r2SCAN gives Ni2PdSi in No. 63 an elastic stiffness constant C44 of 51.5 GPa, an elastic stiffness constant C55 of 101 GPa and an elastic stiffness constant C66 of 90.9 GPa.
r2SCAN predicts that Sr2InSn6 in No. 71 has a Re εr at 633 nm wavelength of 4.4 and an optical dielectric constant (imaginary part, 633 nm) of 25.
r2SCAN predicts that Zr2SiP3 in P-4m2 has a formation enthalpy of -1.0 eV atom⁻¹.
r²SCAN+U gives Li4Cr3(CO3)6 in P-1 an average volume per atom of 10 Å³/atom.
r²SCAN+U gives LTO Nd2NiO4 a bulk-to-shear modulus ratio of 2.07, a P-wave velocity VP of 5.83 km s⁻¹, a speed of sound (transverse waves) of 3.17 km s⁻¹, an average sound velocity of 3.53 km s⁻¹, a Debye temperature of 446 K and a minimum phonon thermal conductivity of 1.2 W/(m·K).
r2SCAN predicts that Nb6Mo5Co in No. 71 has a formation enthalpy of -0.1 eV atom⁻¹.
r2SCAN predicts that LuZrGe4 in No. 38 has an interband ε2 at 0.5 eV of 58, an interband ε2 at 0.75 eV of 36, an interband ε2 at 1 eV of 35, an interband ε2 at 1.25 eV of 35, an interband ε2 at 1.5 eV of 31 and an interband ε2 at 2 eV of 21.
HSE06 gives Cs2ZnSiS4 in Fddd a theoretical bandgap of 4.5 eV.
r²SCAN+U predicts that Tl2CdMoF6 in No. 225 has a Tl 6s PDOS at EF (states/eV/Tl atom) of 0.026, a Tl 6p PDOS at EF (states/eV/Tl atom) of 0.28, a Cd 4d PDOS at EF (states/eV/Cd atom) of 0.00, a Mo 4d PDOS at EF (states/eV/Mo atom) of 0.13 and a F 2p PDOS at EF (states/eV/F atom) of 0.023.
r²SCAN with spin–orbit coupling predicts that TlPdAuCl6 in No. 8 has a SOC-induced valence-band spin splitting of 16 meV, a linear spin-splitting coefficient for holes of 0.11 eV Å and a spin splitting of the conduction band of 24 meV.
r²SCAN+rVV10 gives C26H34N8NiO6S2 in No. 2 a n(C 2p) per atom summed over filled states of 2.7, a centre of gravity of the occupied C 2p states with respect to the top of the valence band of -5.79 eV, a n(O 2p) per atom summed over filled states of 4.5, a centre of gravity of the occupied O 2p states with respect to the top of the valence band of -4.34 eV, a n(S 3p) per atom summed over filled states of 4.4 and a centre of gravity of the occupied S 3p states with respect to the top of the valence band of -2.15 eV.
r2SCAN gives YAl2Si2 in P-3m1 an absorption cross section per unit volume of a small sphere in water from 400 to 700 nm of 12 μm²/μm³ and an absorption cross section per unit volume of a small sphere in water from 700 to 1350 nm of 7.3 μm²/μm³.
r²SCAN+U+rVV10 gives AgMo6Br13 in No. 2 an E above hull of 290 meV/atom and a mass per unit volume of 5.28 g/cc.
r2SCAN predicts that dicopper sulfide in No. 96 has an energy separation between the two highest valence bands of 0.00 eV.
r2SCAN gives Sr2UN3 in No. 70 a U–N nearest-neighbor distance of 2.29 Å and a Sr–N nearest-neighbor distance of 2.57 Å.
r²SCAN+rVV10 gives C10H12N2O2 in No. 4 a m*_DOS (electrons) of 9.1 m_e, a conduction-band effective DOS at 300 K of 6.9e+20 cm⁻³, an energy separation between the two lowest conduction bands of 0.00 eV, an effective mass (holes) of 3.3 m_e, a hole density-of-states effective mass of 2.9 m_e and a hole effective density of states (Nv) at 300 K of 1.2e+20 cm⁻³.
r²SCAN+rVV10 gives C9H14ClNO4S2 in No. 2 a shear modulus G of 7.7 GPa, an E of 19.4 GPa, a ν of 0.25, a mass per unit volume of 1.68 g/cc, a bulk modulus of 12.2 GPa and an AU of 1.7.
r²SCAN+rVV10 predicts that CuScSnTe3 in No. 62 has an E above hull of 43 meV/atom, an atomisation energy per atom of 3.89 eV atom⁻¹, a mass per unit volume of 6.39 g/cc and a SOC-corrected formation energy of -0.659 eV atom⁻¹.
r²SCAN with spin–orbit coupling gives Rb2NbSCl5 in No. 107 a SOC-induced valence-band spin splitting of 0.00 meV and a spin splitting of the conduction band of 0.00 meV.
r2SCAN gives CaNiCuGa2 in No. 119 a shear modulus G of 20.6 GPa, an E of 56.9 GPa, a ν of 0.38, a mass per unit volume of 5.84 g/cc, a bulk modulus of 80.3 GPa and an AU of 1.4.
r2SCAN predicts that Pd8BiTe2 in No. 12 has a density of states at the Fermi energy of 0.41 per eV per atom.
r2SCAN gives Hf4Ir5Zn in No. 123 a density of states at the Fermi energy including spin-orbit interaction of 0.53 per eV per atom and a cohesive energy including spin-orbit coupling of 6.63 eV atom⁻¹.
r²SCAN+rVV10 gives Al2SnSe4 in No. 66 an electron effective mass along the b axis of 0.41 m_e, an effective mass of electrons along the crystallographic c axis of 0.47 m_e and a me* along a of 2.9 m_e.
r2SCAN gives MoCo3Ga2 in P4/mmm an average volume per atom of 12 Å³/atom.
r²SCAN+U predicts that AgFe3(CO3)4 in No. 155 has a net magnetic moment μ of 0.0 μB/atom.
r2SCAN gives CuV2Te4 in No. 6 an elastic stiffness constant C44 of 21.1 GPa, an elastic stiffness constant C55 of 17.7 GPa, an elastic stiffness constant C66 of 27.4 GPa, an elastic stiffness constant C15 of -0.6 GPa, an elastic stiffness constant C25 of -2.1 GPa and an elastic stiffness constant C35 of -1.1 GPa.
r²SCAN+rVV10 gives LaIn2Sb2 in No. 63 an absorption cross section per unit volume of a small sphere in water from 400 to 700 nm of 12 μm²/μm³ and an absorption cross section per unit volume of a small sphere in water from 700 to 1350 nm of 3.7 μm²/μm³.
r2SCAN gives Na3Li4Sn2 in No. 164 a reflectance at 450 nm of 35 %, a reflectance at 550 nm of 27 %, a reflectance at 633 nm of 43 % and a reflectance at 650 nm of 45 %.
r2SCAN predicts that ZrCo2Ga3 in No. 191 has a K0 of 150 GPa.
r2SCAN gives Sc2HfCo3 in No. 123 a main component Vzz of the EFG tensor at Sc of -0.31 ×10²¹ V/m², a scandium electric field gradient (EFG) asymmetry parameter of 0.00, a magnitude of the Sc quadrupole coupling constant of 1.67 MHz, a Sc NQR frequency ν_NQR (highest line) of 0.359 MHz, a main component Vzz of the EFG tensor at Hf of 3.90 ×10²¹ V/m² and a hafnium electric field gradient (EFG) asymmetry parameter of 0.00.
r2SCAN gives SrIn6Sn in No. 65 a n(In 5s) per atom summed over filled states of 1.4, an occupied In 5s band centre relative to EF of -4.72 eV, a n(In 5p) per atom summed over filled states of 1.8, an occupied In 5p band centre relative to EF of -3.03 eV, a n(Sn 5s) per atom summed over filled states of 1.5 and an occupied Sn 5s band centre relative to EF of -6.90 eV.
r²SCAN+rVV10 predicts that LiPb2GaBr6 in No. 146 has an avg. Bader charge (Li) of 0.91 e, an avg. Bader charge (Pb) of 1.22 e, an avg. Bader charge (Ga) of 0.66 e and an avg. Bader charge (Br) of -0.67 e.